Simulation summary

With DD-r²SCAN, we obtain for O_i–Hf_Si in alpha-quartz silicon(IV) oxide (in its lowest form at each charge) (remark: not checked against measurements) a relaxation volume for q = -1, EF at the VBM of 32.5 Å3 and a charge-state -1 relaxation volume, Fermi level pinned to the conduction band edge of 11.8 Å3. Calculations on S_O–Al_Hf in monoclinic hafnium(IV) oxide (in its lowest form at each charge) with HSE06 (remark: not checked against measurements) yield a relaxation volume for q = -1, EF at the VBM of 10.3 Å3, a charge-state -1 relaxation volume, Fermi level pinned to the conduction band edge of 10.3 Å3, a formation energy shift per percent of tensile biaxial (001) strain, q = -1, at EF = EV of -68 meV/% and a slope of defect formation energy vs. tensile strain, uniaxial stress along [100], charge -1, Fermi level at the valence band edge of -71 meV/%. Calculations on Sc_Hf–Sc_Hf in ordered Hf0.5Zr0.5O2 [Pc] (an ordered alloy, in its lowest form at each charge) with HSE06 (remark: the pair may not be bound; not checked against measurements) yield a relaxation volume for q = -2, EF at the VBM of 2.1 Å3, a charge-state -2 relaxation volume, Fermi level pinned to the conduction band edge of -1.4 Å3, a formation energy shift per percent of tensile biaxial (001) strain, q = -2, at EF = EV of -14 meV/% and a slope of defect formation energy vs. tensile strain, uniaxial stress along [100], charge -2, Fermi level at the valence band edge of 41 meV/%. With r2SCAN, we obtain for B on Si's site next to N on O's site in HfSiO4 [I41/amd] (in its lowest form at each charge) (remark: the pair may not be bound; not checked against measurements) a relaxation volume for q = -2, EF at the VBM of -1.9 Å3, a charge-state -2 relaxation volume, Fermi level pinned to the conduction band edge of -9.8 Å3, a formation energy shift per percent of tensile biaxial (001) strain, q = -2, at EF = EV of 34 meV/%, a lowest slope of formation energy vs. tensile strain among defect orientations, uniaxial stress along [100], charge -2, Fermi level at the valence band maximum of 14 meV/% and a maximum strain derivative of the defect formation energy over orientations, uniaxial tension along [100], charge state -2, Fermi level at the VBM of 18 meV/%. With HSE06, we obtain for Bi on Ge's site next to In on Ge's site in diamond-cubic Ge [Fd-3m] (in its lowest form at each charge) a V_rel (q = 0) of 26.4 Å3, a slope of the defect formation energy versus biaxial strain in the (001) plane (tensile positive) for charge state 0 of -156 meV/%, a strain sensitivity of the defect formation energy under [110] uniaxial tensile stress, signed minimum over orientations (q = 0) of -80 meV/% and a strain sensitivity of the defect formation energy under [110] uniaxial tensile stress, signed maximum over orientations (q = 0) of -72 meV/%. With r2SCAN, we obtain for C migration by the interstitial mechanism in TiN [Fm-3m] (at rest C takes a site of N and pushes that atom out, at the highest saddle for diffusion in three dimensions, C next to 2 N) (remark: rough, from a coarse k-mesh) an Ω_rel of 10.3 Å3. With r2SCAN, we obtain for interstitial C in RhSi [Pnma] (most stable site, C next to 3 Si and 2 Rh, host Si displaced off the lattice sites) (remark: rough, from a coarse k-mesh) an Ω_rel of 9.3 Å3. Calculations on Fe_Ga–F_N in α-gallium mononitride (in its lowest form at each charge) with r2SCAN (remark: not checked against measurements) yield a relaxation volume for q = +2, EF at the VBM of 7.4 Å3, a charge-state +2 relaxation volume, Fermi level pinned to the conduction band edge of 18.8 Å3, a formation energy shift per percent of tensile biaxial (001) strain, q = +2, at EF = EV of -209 meV/%, a lowest slope of formation energy vs. tensile strain among defect orientations, uniaxial stress along [100], charge +2, Fermi level at the valence band maximum of -72 meV/% and a maximum strain derivative of the defect formation energy over orientations, uniaxial tension along [100], charge state +2, Fermi level at the VBM of -68 meV/%. Calculations on C_O–C_Al in alpha-aluminum(III) oxide (in its lowest form at each charge) with r2SCAN (remark: not checked against measurements) yield a relaxation volume for q = -3, EF at the VBM of 15.1 Å3, a charge-state -3 relaxation volume, Fermi level pinned to the conduction band edge of -8.8 Å3, a formation energy shift per percent of tensile biaxial (001) strain, q = -3, at EF = EV of -672 meV/%, a lowest slope of formation energy vs. tensile strain among defect orientations, uniaxial stress along [100], charge -3, Fermi level at the valence band maximum of -295 meV/% and a maximum strain derivative of the defect formation energy over orientations, uniaxial tension along [100], charge state -3, Fermi level at the VBM of -158 meV/%. With r2SCAN, we obtain for Y_La–F_O in hexagonal lanthanum sesquioxide [P-3m1] (in its lowest form at each charge) (remark: not checked against measurements) a relaxation volume for q = -1, EF at the VBM of 5.0 Å3, a charge-state -1 relaxation volume, Fermi level pinned to the conduction band edge of 4.7 Å3, a formation energy shift per percent of tensile biaxial (001) strain, q = -1, at EF = EV of -115 meV/%, a lowest slope of formation energy vs. tensile strain among defect orientations, uniaxial stress along [100], charge -1, Fermi level at the valence band maximum of -38 meV/% and a maximum strain derivative of the defect formation energy over orientations, uniaxial tension along [100], charge state -1, Fermi level at the VBM of -6 meV/%. With r2SCAN, we obtain for I_i migration in tetragonal dititanium nitride [P42/mnm] (at the highest saddle for diffusion in three dimensions, I next to 7 Ti and 3 N, host Ti/N displaced off the lattice sites) (remark: rough, from a coarse k-mesh) an Ω_rel of 28.1 Å3. With HSE06, we obtain for Na_Zn–In_Zn in wurtzite zinc monoxide (in its lowest form at each charge) (remark: not checked against measurements) a V_rel (q = 0) of 11.8 Å3, a slope of the defect formation energy versus biaxial strain in the (001) plane (tensile positive) for charge state 0 of -147 meV/%, a strain sensitivity of the defect formation energy under [100] uniaxial tensile stress, signed minimum over orientations (q = 0) of -42 meV/% and a strain sensitivity of the defect formation energy under [100] uniaxial tensile stress, signed maximum over orientations (q = 0) of -41 meV/%. Calculations on Ni on Ga's site in CuAu-I ordered InGaAs2 [P-4m2] (an ordered alloy, in its lowest form at each charge) with HSE06 (remark: not checked against measurements) yield a relaxation volume for q = -1, EF at the VBM of -4.9 Å3, a charge-state -1 relaxation volume, Fermi level pinned to the conduction band edge of -21.6 Å3, a formation energy shift per percent of tensile biaxial (001) strain, q = -1, at EF = EV of 24 meV/%, a lower limit over orientations of the formation energy vs. tensile strain slope, [100] uniaxial stress in the tetragonal setting, charge -1, Fermi energy at the valence band edge of -9 meV/% and a maximum strain derivative of the defect formation energy over orientations, uniaxial tension along [100] of the tetragonal cell, charge state -1, Fermi level at the VBM of 33 meV/%. With r2SCAN, we obtain for the point defect Sn_Zn in zinc-blende ZnTe (in its lowest form at each charge) (remark: not checked against measurements) a relaxation volume for q = +2, EF at the VBM of 26.5 Å3, a charge-state +2 relaxation volume, Fermi level pinned to the conduction band edge of 58.8 Å3, a formation energy shift per percent of tensile biaxial (001) strain, q = +2, at EF = EV of -75 meV/% and a slope of defect formation energy vs. tensile strain, uniaxial stress along [110], charge +2, Fermi level at the valence band edge of -37 meV/%. Calculations on Sn_In–Cd_In in zinc-blende indium monophosphide (in its lowest form at each charge) with HSE06 yield a V_rel (q = 0) of 0.0 Å3, a (dE_f/dε_∥)_min over orientations, (001) biaxial strain, tension positive, q = 0 of -2 meV/%, a maximum dE_f/dε over defect orientations for biaxial tensile strain in the (001) plane, charge state 0 of 1 meV/%, a strain sensitivity of the defect formation energy under [110] uniaxial tensile stress, signed minimum over orientations (q = 0) of -1 meV/% and a strain sensitivity of the defect formation energy under [110] uniaxial tensile stress, signed maximum over orientations (q = 0) of 1 meV/%. Calculations on the point defect Ni_i in zinc-blende gallium monoarsenide (in the lowest form on its migration path) with r2SCAN (remark: this method missed its lab check) yield a V_rel (q = 0) of 7.4 Å3.